Calculated properties

crystal, case, method, total spin-up minus spin-down population of the Hf atoms [electrons], total spin-up minus spin-down population of the O atoms [electrons], total spin-up minus spin-down population of the Y atoms [electrons], total spin-up minus spin-down population of the Zr atoms [electrons]
monoclinic hafnium(IV) oxide, "yttrium-zirconium pair (Y(Hf)–Zr(Hf)), q = +1, S = 1, approximate C1 symmetry", PBEsol on HSE06 geometries, -0.05, 2.06, 0.00, 0.00